Crystal & Symmetry & Theory & Result \\
\hline
LuPu2O4 & Fd-3m & r²SCAN+U & absolute value of the nuclear quadrupole coupling constant of oxygen 0.587 MHz; highest-frequency O NQR line 0.176 MHz \\
TiTaB₄ & I4̄m2, #119 & DFT-r2SCAN & absolute value of the nuclear quadrupole coupling constant of tantalum 512 MHz; highest-frequency Ta NQR line 110 MHz \\
Ba7In2SbN2 & Cmmm & r²SCAN+rVV10 & absolute value of the nuclear quadrupole coupling constant of antimony 8.07 MHz; highest-frequency Sb NQR line 2.33 MHz; principal component of the electric field gradient at the nitrogen site 0.69 ×10²¹ V/m²; (V_xx − V_yy)/V_zz at the N site 0.15; absolute value of the nuclear quadrupole coupling constant of nitrogen 0.340 MHz; highest-frequency N NQR line 0.268 MHz \\
NbV₂Ga₄ & I4/mmm, #139 & DFT-r2SCAN & absolute value of the nuclear quadrupole coupling constant of vanadium 4.69 MHz; highest-frequency V NQR line 1.00 MHz; principal component of the electric field gradient at the gallium site -5.85 ×10²¹ V/m²; (V_xx − V_yy)/V_zz at the Ga site 0.54; absolute value of the nuclear quadrupole coupling constant of gallium 24.2 MHz; highest-frequency Ga NQR line 12.7 MHz \\